tantalum mononitride (TaN) (P-6m2), WC-type phase, under pure shear stress on (11-22) along [-1-123]
functional: r2SCAN
interatomic distance of the most elongated Ta-N neighbor pair at 17.5% applied shear strain: 2.331 angstrom
interatomic distance of the most elongated Ta-N neighbor pair at 21% applied shear strain: 2.361 angstrom
interatomic distance of the most elongated Ta-N neighbor pair at 24.5% applied shear strain: 2.391 angstrom
interatomic distance of the most elongated Ta-N neighbor pair at 28% applied shear strain: 2.415 angstrom
interatomic distance of the most elongated Ta-N neighbor pair at 29.8% applied shear strain: 2.431 angstrom
interatomic distance of the most elongated Ta-N neighbor pair at 31.5% applied shear strain: 2.428 angstrom